First-principles data

At the optB88-vdW//rev-vdW-DF2 level, the dissociation of TiI2* into TiI* and I* on the Si-terminated TiSi(210) surface (lattice parameters b < c < a) (remark: the same calculation in rev-vdW-DF2 missed its lab check) shows an ETS − EIS, with the adsorbed reactant as initial state of 1.18 eV.

According to optB88-vdW//rev-vdW-DF2, the reaction RhCl(CO)2* → RhCl(CO)* + CO* on Rh(111) precovered with 7.9 CO per nm² (1.01 nm² cell) (remark: the same calculation in rev-vdW-DF2 missed its lab check on clean surfaces' barriers; an adsorbed state may be short-lived) has an ETS − EIS, with the adsorbed reactant as initial state of 0.39 eV.

At the rev-vdW-DF2 level, decomposition of adsorbed CH3C(C)CH to adsorbed CH3CC and adsorbed CH on the Ni(111) surface (remark: this method missed its lab check) shows an ETS − EIS, with the adsorbed reactant as initial state of 0.97 eV.

At the rev-vdW-DF2 level, the reaction CCCH2CH(O)O* → CCCHCH(O)O* + H* on W(110) (remark: this method missed its lab check) shows an ETS − EIS, with the adsorbed reactant as initial state of 0.99 eV.

At the RPBE//rev-vdW-DF2 level, the reaction SiHF3* → SiF3* + H* on Co/Si-terminated CoSi(100) shows an ETS − EIS, with the adsorbed reactant as initial state of 0.18 eV and an Ea,app (from the gas-phase reactant) of -0.42 eV.

At the rev-vdW-DF2 level, the reaction Ru(dmbd)(CO)2* → Ru(CO)2* + dmbd* on Ru(0001) (dmbd: 2,3-dimethylbutadiene) (remark: this method missed its lab check; an earlier saddle may be higher; only an estimate, as no saddle converged) shows an ETS − EIS, with the adsorbed reactant as initial state of 1.31 eV.

At the rev-vdW-DF2 level, the reaction Mo(cyclo[CCHCHCHCH])(Cp)* → Mo(Cp)* + cyclo[CCHCHCHCH]* on Mo(111) (remark: this method missed its lab check) shows an ETS − EIS, with the adsorbed reactant as initial state of 0.74 eV.

At the r2SCAN+rVV10//rev-vdW-DF2 level, *CH2CHCH2 → *CH2CHCH + *H on NiSi2(111) (Si-terminated) (remark: the same calculation in rev-vdW-DF2 missed its lab check) shows an ETS − EIS, with the adsorbed reactant as initial state of 1.57 eV.